## SrCd2Ge2 (space group I4/mmm)
anisotropic Eliashberg theory in PBEsol results
superconducting temperature by anisotropic Eliashberg theory: 4.7 K

## CdAs (space group Pbca)
r²SCAN+D4 results
volume: 24 Å³/atom

## As1 Hg1 O3 (space group P-31m, #162)
r²SCAN+D4 results
remark: without LO-TO splitting
highest zone-center phonon: 748 cm-1

## B1 F1 O3 Zr1 (space group Pmma, #51)
HSE06, of the electrons alone, at long wavelengths results
birefringence: 0.330
refractive index: 1.693